Computed values

- palmierite-type Ba3Nb2O8, holes: HSE06 with spin–orbit coupling thermoelectric power at 600 K and a carrier density of 1e+18 cm⁻³ 836 μV K⁻¹, thermoelectric power at 600 K and a carrier density of 1e+19 cm⁻³ 638 μV K⁻¹, thermoelectric power at 600 K and a carrier density of 1e+20 cm⁻³ 439 μV K⁻¹, thermoelectric power at 600 K and a carrier density of 1e+21 cm⁻³ 240 μV K⁻¹
- AgHgVO4 in C2, No. 5, n-type conduction: r2SCAN with spin–orbit coupling max. power factor/τ (T = 300 K) 5.2 ×10¹⁰ W/(m K² s), max. power factor/τ (T = 600 K) 13 ×10¹⁰ W/(m K² s), max. power factor/τ (T = 900 K) 18 ×10¹⁰ W/(m K² s)
- indium oxyhydroxide in Pmn21, No. 31, n-type conduction: r2SCAN with spin–orbit coupling thermoelectric power at 900 K and a carrier density of 1e+18 cm⁻³ -467 μV K⁻¹, thermoelectric power at 900 K and a carrier density of 1e+19 cm⁻³ -273 μV K⁻¹, thermoelectric power at 900 K and a carrier density of 1e+20 cm⁻³ -107 μV K⁻¹
- W2NiB2 in Immm, No. 71, n-type conduction: r2SCAN with spin–orbit coupling (remark: The undoped crystal's own electrons and holes change the coefficient by 10 μV/K or more up to 10²¹ per cm³ at 300 K, up to 10²¹ at 600 K and up to 10²¹ at 900 K, and the second set's often at heavier doping and lower temperature too. Those values, of which some even have their sign reversed, hang on the overlap, and on giving electrons and holes the same relaxation time. r2SCAN can close a real gap. HSE06 gives these bands no gap) thermoelectric power at 900 K and a carrier density of 1e+18 cm⁻³ 15 μV K⁻¹, thermoelectric power at 900 K and a carrier density of 1e+19 cm⁻³ 15 μV K⁻¹, thermoelectric power at 900 K and a carrier density of 1e+20 cm⁻³ 13 μV K⁻¹, thermoelectric power at 900 K and a carrier density of 1e+21 cm⁻³ -4 μV K⁻¹